According to PBEsol, tetragonal PdFeGaAl [P4mm, No. 99] has a ρ_calc of 8.450 g/cm^3, a ⟨d_NN⟩ of 2.501 Å, a unit cell dimension a of 2.941 Å, a unit-cell edge length c of 5.885 Å and an average of the 8 shortest interatomic distances from the Fe site of 2.464 Å.